DFT results

GGA-PBEsol gives the (110) surface of SnGeO4 (I41md) (9.2 Å film) a surface energy of 1.04 J/m2.